Simulation summary

When a C atom (in C2H3O2; bonded to 3 H and C) of reacted acetic acid (split into C2H3O2 (on Al) and H (on O)) on bare amorphous Al2O3 (coverage 0.90 per nm²) is calculated with PBEsol ΔSCF on r²SCAN+rVV10 geometries (remark: not checked against measurements; one small patch, and a learned potential made the glass; other products may be lower), the C 1s core-level shift with respect to C bound to 3 H and another C in gaseous AcOH is -0.57 eV.
When a C atom (in C4H10InO3; bonded to 2 H, C and In) of the adsorbed product of the step O-InEt2* + O3 → O-InEt(OOOEt)* (earlier: InEt3 binds at O-H and loses Et as C2H6) on silanol-terminated SiO$_2$ (α-cristobalite, (101) face) with 4.9 single ≡Si–OH sites per nm² (adsorbate coverage of 0.61 per nm²) is calculated with r²SCAN ΔSCF on r²SCAN+rVV10 geometries (remark: not checked against measurements; the product may have lower forms), the core-level C 1s binding-energy shift (relative to C bonded to 2 H, C and In in gaseous InEt3) is 0.69 eV, the initial-state part of the C 1s shift (relative to C bonded to 2 H, C and In in gaseous InEt3) is 1.24 eV and the final-state (screening) part of the C 1s shift (relative to C bonded to 2 H, C and In in gaseous InEt3) is -0.55 eV.
When a C atom (in C6H17HfN2O; bonded to 2 H, N and C; 1.1 Å below the adsorbate-free surface's top heavy atom) of the adsorbed product of the step O-Hf(NEtMe)3* + H2O → O-Hf(NEtMe)2(OH)* + HNEtMe (earlier: Hf(NEtMe)4 binds at O-H and loses NEtMe as HNEtMe) on amorphous HfO2 with 6.7 OH per nm² (coverage 0.84 per nm²) is calculated with r²SCAN ΔSCF on r²SCAN+rVV10 geometries (remark: not checked against measurements; one small patch, and a learned potential made the glass; the product may have lower forms), the E$_B$(C 1s) − E$_B$(C 1s of C bonded to 2 H, N and C in gas-phase Hf(NEtMe)4) is -1.19 eV, the initial-state contribution to the C 1s core-level shift relative to C bonded to 2 H, N and C in gaseous Hf(NEtMe)4 is 0.01 eV and the core-hole screening contribution to the C 1s BE shift, referenced to C bonded to 2 H, N and C in gaseous tetrakis(ethylmethylamino)hafnium is -1.20 eV.